Compound & Symmetry & Case & Theory & Remark & Result \\
\hline
(010)-oriented KCuZrSe₃ surface & Cmcm, no. 63 & atoms: as cut, against: TiO2 & r2SCAN+rVV10 & - & semilocal ionisation energy 1.33 eV; semilocal electron affinity 0.84 eV; barrier for electrons from rutile TiO2 without a hybrid 4.51 eV; barrier for holes from rutile TiO2 without a hybrid -6.24 eV; limiting barrier from rutile TiO2 without a hybrid -6.24 eV \\
(001)-oriented LiVMoO₆ surface & P2₁/m, no. 11 & - & r2SCAN+rVV10 & about 0.5 eV more on a face of like energy; the crystal distorts in a learned potential & semilocal ionisation energy 7.34 eV; semilocal electron affinity 4.36 eV \\
GaAlS3 & P-3m1 & (0001) surface & r2SCAN+rVV10 & about 2.1 eV less on a face of like energy & semilocal ionisation energy 7.61 eV; semilocal electron affinity 5.43 eV \\
(101̄0)-oriented RbClO₄ surface & P6₃mc, no. 186 & - & r2SCAN+rVV10 & the crystal distorts in a learned potential & semilocal ionisation energy 7.71 eV; semilocal electron affinity 1.17 eV \\
(101̄1)-oriented Sr₄Hf₃Si(BO₃)₈ surface & R3̄, no. 148 & - & r2SCAN+rVV10 & - & semilocal ionisation energy 7.24 eV; semilocal electron affinity 1.62 eV \\
Gd₂O₂(SO₄) & C2/c, no. 15 & (310) surface plane, against: SiC & r2SCAN & - & semilocal ionisation energy 7.14 eV; semilocal electron affinity 2.29 eV \\
(011)-oriented ZnSeO₄ surface & Pnma, no. 62 & - & r2SCAN+rVV10 & - & semilocal ionisation energy 8.64 eV; semilocal electron affinity 5.57 eV \\
(0001)-oriented Ga₂Al₂Si₁₁C₁₁O₆ surface & P3m1, no. 156 & - & r2SCAN+rVV10 & - & semilocal ionisation energy 7.40 eV; semilocal electron affinity 5.53 eV \\